Simulation summary

When AgCu2S2O10 (C2/m) (at 7.5 GPa) is calculated with N12 (remark: doubtful: a label or description may not fit the structure that was computed), the V/N is 10.6 Å^3/atom.